RhW₂Ta₃ in P4/mmm, #123 by r2SCAN -> total DOS at the Fermi energy calculated with SOC 0.69 per eV per atom, SOC-corrected cohesive energy 7.41 eV atom⁻¹
C₈H₈CaO₈ in P1̄, #2 by r2SCAN+rVV10 -> Bader volume averaged over Ca sites 11.7 Å³, Bader volume averaged over H sites 2.8 Å³, Bader volume averaged over C sites 8.5 Å³, Bader volume averaged over O sites 15.9 Å³
C₆H₃Br₃O₂ in P2₁2₁2₁, #19 by HSE06 -> theoretical band gap E_g 4.20 eV
ordered Mg₂Sn₀.₅Si₀.₅ in P4/mmm, #123 by r2SCAN -> m_e* 0.29 mₑ; vs experiment: Mg2Sn0.5Si0.5 (alloy, Fm-3m): electron mass = 0.9 m_e (polycrystal, 1.9e+20 carriers per cm³, density-of-states, n-type, Sb-doped, two conduction bands, low-temperature heat capacity)
TaRuRhGe in I-4m2 by r2SCAN -> Ru quadrupolar coupling constant C_Q (absolute value) 20.1 MHz, max. NQR freq. (Ru) 6.04 MHz, V_zz at the Rh nucleus -1.11 ×10²¹ V/m², Rh-site field-gradient asymmetry parameter 0.00, V_zz at the Ge nucleus 3.43 ×10²¹ V/m², Ge-site field-gradient asymmetry parameter 0.00
L12 Ga₃Sc in Pm3̄m, #221 by r2SCAN -> absorptive part of the interband relative permittivity at 3 eV 14, absorptive part of the interband relative permittivity at 5 eV 9.7
Ga₃AgSr₂Ge₄ in P4̄m2, #115 by r2SCAN -> absorptive part of the interband relative permittivity at 0.5 eV 46, absorptive part of the interband relative permittivity at 0.75 eV 35, absorptive part of the interband relative permittivity at 1 eV 16, absorptive part of the interband relative permittivity at 1.25 eV 12, absorptive part of the interband relative permittivity at 1.5 eV 12, absorptive part of the interband relative permittivity at 2 eV 21
C22H13ClN2 in P-1 by HSE06 -> theoretical smallest direct band-gap energy E_g,dir 2.78 eV, theoretical fundamental gap including spin–orbit effects 2.75 eV
C₂₄H₂₂Cl₂CoN₆O₂ in P1̄, #2 by r2SCAN+rVV10 -> elastic constant C11 18.0 GPa, elastic constant C12 11.0 GPa, elastic constant C13 10.9 GPa, elastic constant C22 24.5 GPa, elastic constant C23 12.4 GPa, elastic constant C33 24.0 GPa
KVOCl4 in C2 by r2SCAN+rVV10 -> E_hull 0.0 meV/atom, atomisation energy per atom 3.88 eV atom⁻¹, ρ 2.61 g/cm3
Pb₄SBr₆ in Cm, #8 by r2SCAN+rVV10 shifted to the HSE06 gap -> zero-frequency electronic refractive index 2.43, clamped-ion dielectric permittivity ε(∞) 5.90, refractive index n (λ = 589 nm) 2.59, double refraction at long wavelengths 0.060, birefringence Δn at 589 nm 0.067, Abbe no. 12
Al₄Au₃RhY₂ in P4̄m2, #115 by r2SCAN -> Bader volume averaged over Y sites 16.1 Å³, Bader volume averaged over Rh sites 25.5 Å³, Bader volume averaged over Au sites 32.9 Å³, Bader volume averaged over Al sites 8.1 Å³
Tl2PaSb2S6 in C2/m by r2SCAN+rVV10 -> distance between the nearest antimony and sulfur atoms 2.73 angstrom, distance between the nearest protactinium and sulfur atoms 2.74 angstrom, distance between the nearest thallium and sulfur atoms 3.18 angstrom
C₉H₃F₅O₂ in P1̄, #2 by r2SCAN+rVV10 -> elastic constant C44 9.2 GPa, elastic constant C55 10.0 GPa, elastic constant C66 9.0 GPa, elastic constant C14 0.1 GPa, elastic constant C15 2.0 GPa, elastic constant C16 -1.5 GPa
InFr₃P₂ in Ibam, #72 by r2SCAN+rVV10 -> V_zz at the In nucleus -2.76 ×10²¹ V/m², In-site field-gradient asymmetry parameter 0.37, In quadrupolar coupling constant C_Q (absolute value) 51.5 MHz, max. NQR freq. (In) 8.49 MHz, V_zz at the P nucleus -6.51 ×10²¹ V/m², P-site field-gradient asymmetry parameter 0.31
Y4AuCSb in Cmcm by r2SCAN -> average Bader charge of Y 1.67 e, average Bader charge of Au -2.40 e, average Bader charge of C -2.28 e, average Bader charge of Sb -2.00 e